ωB97M-V/C-PCM//B3LYP-D4 with no outer waters run on the aqueous half-reaction [TeO2F2(OH)2]²⁻ + 2 H⁺ + 2 e⁻ ⇌ [TeO2F2]²⁻ + 2 H2O (remark: the same calculation in ωB97M-V/SMD missed its lab check) finished: standard redox potential (vs. SHE) = 1.02 V
hybrid DFT (HSE06) run on interstitial H near the GeO₂/Ge(111) interface, depth of 1.5 Å in amorphous GeO₂ from interface 1, 1 O neighbor(s) in charge state +1, 1 O neighbor(s) in charge state -1 (remark: one site in one model; the H stays a proton, with its electrons on the stack's own atoms; this method missed its lab check) finished: effective correlation energy U for defect charge q = 0 = 0.07 eV
rev-vdW-DF2 run on RhCl₃ adsorbed on Si-terminated MnP-structured RhSi(011) (b < a < c) precovered with 12.6 Si nm⁻², A = 1.58 nm² (remark: the surface itself rearranges; the layer rearranges into a higher form than its reference, and a lower one may exist; it may split as it lands; the search may have missed a lower arrangement of the layer) finished: closest Rh(ads)–Si(surf) contact = 2.24 Å, shortest bond from adsorbate Rh to surface Rh = 3.02 Å, closest Cl(ads)–Si(surf) contact = 2.18 Å, d_max(Rh-Cl) within the adsorbate = 2.73 Å
r²SCAN+rVV10 run on ZrO₂:(La,Nb) in the polar Pca2₁ phase, on 6.25% and 6.25% of cation sites respectively, (001)-oriented film at -2% epitaxial strain, biaxial, one Zr₂₈La₂Nb₂O₆₄ special quasirandom structure, uniform switching in which polar layers become spacers and vice versa finished: transition-state volume per cation = 33.62 Å3, calculated bandgap (at the transition state) = 3.55 eV
DFT (r2SCAN) run on interstitial F at the coincidence interface of Si-terminated NiSi2(111) with Ta-terminated WC-type TaN(0001), one solute atom per 0.88 nm², matched at 7:12 surface cells, rotated by 10.9°, TaN strained by -1% and -1% (remark: this method missed its lab check; an idealized interface, with no sites tried inside the TaN; the host has moments that may be an artifact; the conductor would break within itself first) finished: Rice-Wang change in work of separation per solute atom, solute on the TaN fracture surface (negative if embrittling) = -2.92 eV, shift in the work of separation per unit interface area due to segregation, for cleavage leaving the solute on TaN = -0.53 J m-2
ωB97M-V/C-PCM//B3LYP-D4 run on aqueous cleavage of the Si-O bond of Si(OH)3-OB(OH)3⁻ (a cluster model of borosilicate glass) by HF with H3PO4, associative mechanism, 3 additional explicit waters, preformed etchant complex at 1 mol/L (remark: this method missed its lab check; the change with temperature is unreliable) finished: log10 of the per-bond transition state theory rate in s⁻¹ at 80 °C with 1 M preformed etchant complex = 4.1, log10 of the per-bond transition state theory rate in s⁻¹ at 160 °C with 1 M preformed etchant complex = 5.6
G0W0@ωB97X-D3(BJ)//ωB97X-D3(BJ) run on gaseous Ga(tBu)3, name: tris(tert-butyl)gallium finished: vertical ionization energy from occupied level 1 (counted from the HOMO, degenerate levels as one) = 8.3 eV
DFT (PBEsol) run on cubic Ni₃Al (Pm3̄m), Ni randomly substituted for Al, defect concentration 12% on the Al sublattice, 2.9 per 100 sites overall, FM starting configuration (remark: any ferromagnetism of this host is weak, and may not be real) finished: Fermi-level DOS per atom = 0.99 states/(eV atom)